1. a-SiO₂ with 4.1 F atoms/nm², etch step (*O)2SiF2 + HCl(g) → (*O)SiClF2 + *OH (HCl breaking the Si-O back bond; once the site has reacted with 1 HF), at the silicon atom that originally has 1.56 and 1.57 Å Si-F bonds and 1.60 and 1.60 Å Si-O bonds, losing the 1.60 Å bond, 1.45 nm² per cell: r2SCAN+rVV10 (remark: not checked against measurements; one patch of a glass that a learned potential made; one site of one small amorphous model; the surface is metastable, as it has a lower form) adsorption energy ΔE_ads of the unreacted species (more negative = more strongly bound) -0.26 eV, reaction energy ΔE_r (product relative to isolated reactants) 0.14 eV, energy of reaction from isolated reactants to product at the most favorable site sampled -0.17 eV